Simulation summary

Formula; Symmetry; Functional; RPA total-energy difference with respect to the other phase (positive if this one is higher) [meV per atom]
RuO2; Pbcn; the RPA on two polymorphs (on r2SCAN's orbitals); 30